First-principles data

FePt₂Zn (I4/mmm, #139) by r2SCAN meta-GGA → interband ε2 (3 eV) 19, interband ε2 (5 eV) 6.7
Ca₂Zn₅Ge₃ (P-4m2, #115) by r2SCAN meta-GGA → interband ε2 (3 eV) 15, interband ε2 (5 eV) 6.9
La₃MgN (Pmmm, #47) by r2SCAN+rVV10 → interband ε2 (3 eV) 6.6, interband ε2 (5 eV) 5.9
Mn₆CoRu (Cmmm, #65) by r2SCAN meta-GGA → interband ε2 (0.5 eV) 34, interband ε2 (0.75 eV) 39, interband ε2 (1 eV) 38, interband ε2 (1.25 eV) 31, interband ε2 (1.5 eV) 24, interband ε2 (2 eV) 28
Ti4C3P (R-3m) by r2SCAN meta-GGA → interband ε2 (3 eV) 15, interband ε2 (5 eV) 11
Ca₄RhPt (C2/c, #15) by r2SCAN meta-GGA → interband ε2 (0.5 eV) 47, interband ε2 (0.75 eV) 33, interband ε2 (1 eV) 30, interband ε2 (1.25 eV) 25, interband ε2 (1.5 eV) 18, interband ε2 (2 eV) 12
CuTi₂Se₄ (Fd-3m, #227) by r2SCAN meta-GGA → interband ε2 (3 eV) 4.9, interband ε2 (5 eV) 6.7
Ag₅SbSe₅ (C2/m, #12) by r2SCAN meta-GGA → interband ε2 (3 eV) 13, interband ε2 (5 eV) 7.1
Sc₂RhPt (P4/mmm, #123) by r2SCAN meta-GGA → interband ε2 (3 eV) 5.5, interband ε2 (5 eV) 14
Ca₃Pd₇Zn₂ (R-3m, #166) by r2SCAN meta-GGA → interband ε2 (0.5 eV) 75, interband ε2 (0.75 eV) 38, interband ε2 (1 eV) 34, interband ε2 (1.25 eV) 33, interband ε2 (1.5 eV) 28, interband ε2 (2 eV) 17
Cu₃ZnGe (R-3m, #166) by r2SCAN meta-GGA → interband ε2 (3 eV) 10, interband ε2 (5 eV) 6.9
SrAg₂Al (P6₃/mmc, #194) by r2SCAN meta-GGA → interband ε2 (3 eV) 2.9, interband ε2 (5 eV) 3.8